Simulation summary

clean Si-Co-Si trilayer-terminated CoSi2(111), Se atom (bonded to 2 H, and to Co of the surface) of intact adsorbed H2Se, coverage 0.91 per nm²; r²SCAN ΔSCF on r²SCAN+rVV10 geometries (remark: its lab check passed, but had no case like this; its calibration, in a metal, may not carry over; at best metastable, as a reacted form is lower); Se 3d5/2 core-electron binding energy (CEBE) from E_F on a scale anchored to one measured line: 56.12 eV